PBEsol predicts that AlCoRuMo (space group #47) has a volume per atom of 13.3 Å^3/atom.

r²SCAN+rVV10 predicts that TaSnSe₄ (space group #12) has a volume per atom of 25.2 Å^3/atom.